Within rev-vdW-DF2, SiH on Ni-terminated δ-Ni2Si(100), indexed with b < a < c (remark: this method missed its lab check) is found to have an E_form using SiH4 gas and H2 gas as references of -0.93 eV.
A vacancy–vacancy defect pair (v_O–v_O) in orthorhombic HfO2 [#29] (charge +1, spin 1/2, on the O site with 3 Hf at a mean 2.10 Å and the O site with 4 Hf at a mean 2.18 Å, about C1 symmetry, nucleus: O with 3 Hf at 2.05 to 2.16 Å, 2.11 Å from the atom with the most spin) was studied in PBEsol on HSE06 geometries (remark: the electron may be partly the host's own), where its a_iso(¹⁷O) equals -8.75 MHz, its oxygen-17 anisotropic hyperfine constant b, defined by A∥ = a + 2b equals -2.73 MHz, its ¹⁷O quadrupolar coupling constant CQ equals 0.74 MHz and its site spin magnetisation (Voronoi-cell integration) equals 0.039 electrons.
the H-loss channel forming GeH2F⁻ in DEA to gaseous GeH3F was studied in ωB97M-V//ωB97X-D3(BJ) (remark: not checked against measurements), where its thermochemical threshold Eth(0 K) equals 1.48 eV.
Within LAK on r2SCAN geometries, an O atom (bonded to 1 Ga and 2 Zn at 1.78 to 1.97 Å) in In-Ga-Zn oxide (amorphous, 4:2:3 metal atomic ratio) (defect-free, quenched sample 5) (remark: such values missed their lab check; a learned potential made the glass; the sign means little, as η is near 1) is found to have a ¹⁷O quadrupolar coupling constant C_Q of 3.66 MHz.
Within r2SCAN+rVV10, a 6-atom titanium nucleus on the clean MgO(100) surface (lowest flat-lying form) is found to have a shortest Ti-Ti bond length in the cluster of 2.37 Å, a d_min(O_surf) of 2.06 Å, a cluster charge by Bader (QTAIM) partitioning of 0.18 e, a sum of the Hirshfeld spin moments of the cluster atoms of 5.6 μ_B and an energy to detach the cluster from the support with its shape held frozen (positive if bound) of 7.59 eV.
Within LAK on r2SCAN geometries, an O atom (bonded to 1 In and 3 Zn; 3.36 Å from the defect) at an O vacancy holding two H (charge +2; as one H on metal and a hydroxyl; the missing O was bonded to 3 In and 1 Zn; nearest metals Zn at 1.9 Å, In at 2.2 Å, In at 2.2 Å, In at 2.7 Å and Zn at 3.3 Å) in amorphous In-Zn oxide (In:Zn = 1:1) (remark: such values missed their lab check; a learned potential made the glass; the structure isn't a minimum in HSE06) is found to have a ¹⁷O quadrupolar coupling constant C_Q of 2.26 MHz.
oxygen vacancy in amorphous In–Ga–Zn–O (In:Ga:Zn = 3:2:1) (174-atom sample no. 3, Fermi level at the conduction band minimum, against ½O2) was studied in DD-PBE0 (remark: a learned potential made the glass; not checked against measurements; corrected for the glass's own relaxation), where its sum of the lowest formation energy and the long-range migration barrier, charge +2 equals 3.85 eV.
Within scalar-relativistic Hartree-Fock, an isolated pair of neutral Mn and Sr atoms (lowest electronic state found, spin-unrestricted) (remark: unlike r2SCAN's) is found to have a difference between the numbers of majority- and minority-spin electrons at 0.3 Å of 3, a difference between the numbers of majority- and minority-spin electrons at 1.3 Å of 3, a difference between the numbers of majority- and minority-spin electrons at 1.4 Å of 3, a difference between the numbers of majority- and minority-spin electrons at 1.5 Å of 3, a difference between the numbers of majority- and minority-spin electrons at 2.2 Å of 7 and a difference between the numbers of majority- and minority-spin electrons at 2.4 Å of 7.
gaseous Ga(SiMe3)Cl (name: chloro(trimethylsilyl)gallium) was studied in ωB97M-V//ωB97X-D3(BJ) (remark: not checked against measurements), where its EA (adiabatic) equals 1.76 eV.
Within r2SCAN+rVV10, Ta(NtBu)(NEt2)3 adsorbed on amorphous Al2O3 with 7.2 OH per nm² (coverage 0.45 per nm², intact) (remark: not checked against measurements; one small patch, and a learned potential made the glass; the surface is metastable, as it has a lower form; at best metastable, as a reacted form is lower in r2SCAN+rVV10) is found to have an adsorption energy E_ads (negative = exothermic) of -1.50 eV.
Within ωB97M-V//ωB97X-D3(BJ), GeH3(SH) → GeH3 + SH (gas phase) (remark: not checked against measurements) is found to have a dissociation energy at 0 K of 3.28 eV.
wurtzite AlN alloyed with Sc at 8.33% of the cation sites ((0001) film at +1% biaxial strain, one quasi-random Al44Sc4N48 cell, lowest unconstrained path found for polarization reversal in 48 formula units) was studied in HSE06 on r2SCAN+rVV10 geometries (remark: not checked against measurements), where its polarization switching barrier equals 77.2 meV per formula unit.
Within r2SCAN meta-GGA, a vacancy–scandium defect pair (v_N–Sc_Ga) in GaN (net spin 1 μB at charge +2 and 0 μB at charge +1) (remark: one charge would lose its carrier to a band; such values missed their lab check) is found to have a ħΩ (charge +2, +2/+1 configuration coordinate) of 19 meV, a reorganisation energy λ for q = +1, starting at the q = +2 equilibrium geometry of 0.79 eV, a Huang–Rhys factor S for relaxation in charge state +1 from the geometry of charge state +2 of 30, a ħΩ (charge +1, +2/+1 configuration coordinate) of 23 meV and a luminescence band width at 0 K for capture of an electron by the defect with charge +2 of 0.39 eV.
single W atom on free-standing ML 1H-MoTe2 with one empty Te column was studied in RPBE on r2SCAN+rVV10 geometries (remark: the same calculation in r2SCAN+rVV10 missed its lab check), where its binding energy at the most stable site, relative to the free atom (positive = bound) equals 5.46 eV and its energy relative to an adatom on the pristine sheet at its deepest site equals -4.39 eV.
Within r2SCAN meta-GGA, N on O's site in a stack of amorphous HfO2 between TiN(111) electrodes with 5.2 more O per nm² (1.3 Å from the electrode's outer plane at interface 1, at a site bonded to 1 Hf + 3 Ti, 8.6×10¹³ per cm²) (remark: one site in one model) is found to have a number of electrons transferred from the defect to the electrode (Bader) of -0.28, a shortest bond length of the N atom, to Hf of 2.04 Å and an atoms-in-molecules (AIM) net charge on the nitrogen atom of -1.78 e.
Within LAK on r2SCAN geometries, an O atom (bonded to 3 In and 1 Zn; to 2 In and 1 Zn without the defect; 3.09 Å from the defect) at interstitial H (charge -1; as H on metal; nearest metals In at 1.8 Å, Ga at 2.8 Å, In at 3.1 Å, In at 3.1 Å and Zn at 3.2 Å) in InGaZnO4 (amorphous, low density, 4.75 g/cm³) (remark: such values missed their lab check; a learned potential made the glass; usually not the lowest form at this charge) is found to have a ¹⁷O quadrupolar coupling constant C_Q of 2.26 MHz.
Within TASK on r2SCAN geometries, Ge (Fd-3m) with Sn on 1.85% of the Ge sites (8.1×10²⁰ cm⁻³) (periodic array of neutral dopants, at the undoped r2SCAN lattice, no spin-orbit coupling, conduction band edge taken at L) (remark: not checked against measurements) is found to have a VBM shift upon doping, with host-core alignment of 0.033 eV, a spectral weight retained by the valence band edge of 99 %, a percentage contribution of tin to the valence band maximum (VBM) of 3.2 %, a dopant-induced CB edge shift (host-core reference) of 0.021 eV, a Bloch spectral weight of the CB edge of 98 % and an atom-projected weight of Sn at the conduction band edge EC of 1.0 %.
Within PBE0-D3(BJ)//ωB97X-D3(BJ), the gas-phase dissociation Ru(C2Me2)(CO)4 → Ru(CO)4 + MeC≡CMe (C2Me2: 2-butyne) (remark: not checked against measurements) is found to have a dissociation energy at 0 K of 1.11 eV.
interstitial O in the Cu(111) subsurface (the most weakly bound atom of an adsorbed layer of 5.9 O atoms/nm² (3 per cell), with the others left on the surface, most stable site 2.15 to 4.3 Å deep) was studied in r2SCAN+rVV10 on rescaled rev-vdW-DF2 geometries (remark: the same calculation in rev-vdW-DF2 missed its lab check on pure metals; metastable, as a structure with another adatom moved lies lower), where its ΔE relative to on-surface O equals 1.62 eV.
SiCl4 adsorbed on bare zinc-blende ZnS(110) (coverage 0.82 per nm², intact) was studied in rev-vdW-DF2//r2SCAN+rVV10 (remark: the same calculation in r2SCAN+rVV10 missed its lab check; at best metastable, as a reacted form is lower in r2SCAN+rVV10), where its adsorption energy E_ads (negative = exothermic) equals -0.46 eV.
The Ti_Al + H_i defect complex in tetragonal CuAl2 [#140] (θ phase structure, 96-site supercell, 3.87 Å apart, sharing 1 host neighbour, H beside 2 Al) was studied in RPBE on rescaled r2SCAN geometries (remark: not checked against measurements; the interaction reaches far, so further shells and periodic images may matter), where its E_bind (> 0 attractive, < 0 repulsive) equals 0.102 eV.
Within r2SCAN meta-GGA, the (110) antiphase domain boundary with a lateral shift in cubic ZnSe [#216] (after sliding sideways from the ideal structure, repeated every 30 Å) (remark: not checked against measurements; a shift away from the gap comes only from the repetition) is found to have a theoretical bandgap narrowing of 0.052 eV, a valence band maximum relative to that of the perfect crystal of 0.093 eV and a CBM shift relative to the perfect crystal of 0.041 eV.
one Ca atom on free-standing monolayer h-BN with a six-atom hole (one ring) whose 6 rim atoms each carry one H was studied in RPBE on r2SCAN+rVV10 geometries (remark: not checked against measurements), where its energy barrier for passing through the monolayer from the landing site equals 1.47 eV.
Within r2SCAN+rVV10 on rescaled rev-vdW-DF2 geometries, the B_Mo defect 1.1 Å beneath the Si-terminated surface of tetragonal MoSi2(112) (B relaxes off the site) (remark: the same calculation in rev-vdW-DF2 missed its lab check on pure metals; metastable, as a structure with a displaced host atom lies lower; reference state: metastable, as the impurity lies lower away from the site) is found to have a solute segregation energy (zero at the corresponding site 5.0 Å deep, negative where this site is more stable) of -1.26 eV.
Within scalar-relativistic ωB97M-V, an isolated pair of neutral In and Os atoms (lowest electronic state found, relative to the separate atoms) (remark: not checked against measurements) is found to have a two-body interaction energy at 0.9 Å separation of 452.1 eV and a two-body interaction energy at 1 Å separation of 284.2 eV.
Within DLPNO-CCSD(T)/CBS//B3LYP-D4 plus ωB97M-V/SMD solvation, the reaction HF + SiH(GeH3)2(SiH3) → SiHF(GeH3)(SiH3) + GeH4 in aqueous solution (undissociated molecules at 1 mol/L in pure water, no explicit solvent) (remark: checked against only a few measurements; the continuum hydrates HF too weakly) is found to have a free-energy change ΔG from reactants to products at 25 °C of -73.3 kJ/mol.
Within ωB97M-V/SMD//B3LYP-D4, the reaction HF + Al(OH)2(SbH2)(H2O) → AlF(OH)2(H2O) + SbH3 in aqueous solution (undissociated molecules at 1 mol/L in pure water, no explicit solvent) (remark: checked against only a few measurements; the continuum hydrates HF too weakly) is found to have a free-energy change ΔG from reactants to products at 25 °C of -143.4 kJ/mol and an electronic energy difference ΔEel (products minus reactants) of -135.6 kJ/mol.
An N atom (bonded to 2 C and Bi; one of 3 alike) of gaseous tris(dimethylamido)bismuth (Bi(NMe2)3) (isolated molecule) was studied in r2SCAN+rVV10, where its d_N-C equals 1.45 Å and its d_N-Bi equals 2.15 Å.
The reaction [CO2]H* + RuO4 → [CO2]ORuO2(OH)* at a full inhibitor layer of HCOOH (bound by HCOOH + NH2* → CHO2* + NH3; 4.3 per nm²) on amorphous Si3N4 with 4.3 NH2 and 4.3 NH per nm² (1.16 nm² cell, gas at 10 Pa) was studied in transition-state theory on r2SCAN+rVV10 (remark: not checked against measurements; its edge-sharing tetrahedra may be unusually reactive; one patch of a glass that a learned potential made; the slab has a lower form; with estimated vibrations), where its log10 of the net turnover frequency in s⁻¹ at 150 °C, neglecting competing reactions equals -1.8, its log10 of the net turnover frequency in s⁻¹ at 250 °C, neglecting competing reactions equals -1.6 and its log10 of the net turnover frequency in s⁻¹ at 350 °C, neglecting competing reactions equals -1.3.
Within HSE06 hybrid DFT, Cu on Hf's site in HfZrO4 [Pc] (polar orthorhombic phase, Hf and Zr in alternate (001) planes, charge +1, spin 2, about C1 symmetry, nucleus: O with 1 Cu at 1.95 Å, 1 Hf at 2.13 Å and 2 Zr at 2.15 to 2.28 Å, 1.95 Å from the atom with the most spin) (remark: this charge is never the stable one; a lower, rearranged state exists) is found to have a smallest-magnitude principal value of the ¹⁷O hyperfine tensor of -4.79 MHz, an oxygen-17 hyperfine interaction tensor eigenvalue with the middle absolute value of -5.72 MHz, a principal component of A(¹⁷O) with the largest absolute value of -32.5 MHz and an A_iso^core(¹⁷O) of 7.71 MHz.
MoOI adsorbed on Mo(110) was studied in optB88-vdW//rev-vdW-DF2 (remark: the same calculation in rev-vdW-DF2 missed its lab check), where its E_ads (negative if bound) equals -6.44 eV and its ΔEf [Mo(s), HI(g), H2O(g), H2(g) reference] equals -3.28 eV.
Within r2SCAN+rVV10, the reaction Ir(hfac)2* → Ir(hfac)2(g) at the added Ir atom (originally bonded to 3 Ir) on Ir(111) with a single adatom (1.59 nm² cell) (remark: not checked against measurements) is found to have an energy cost of releasing the etch product from the surface into the gas phase of 4.68 eV.